TiNiPtGa [F-43m] / r²SCAN / V/N 13.9 Å^3/atom
PaAt4 [No. 12] / r2SCAN+rVV10 / V/N 47.3 Å^3/atom
Au6In3Al [No. 11] / r²SCAN / V/N 20.0 Å^3/atom
LaNi2Ge [P63/mmc] / r²SCAN / V/N 18.1 Å^3/atom
Rb3KBe2F8 [P-3m1] / r²SCAN / V/N 16.6 Å^3/atom
Cs2Dy2Se3S [No. 156] / r2SCAN+rVV10 / V/N 30.8 Å^3/atom
SrMg3SnN4 [No. 88] / r²SCAN / V/N 14.1 Å^3/atom
Sr2PdSi2 [C2/m] / r²SCAN / V/N 25.1 Å^3/atom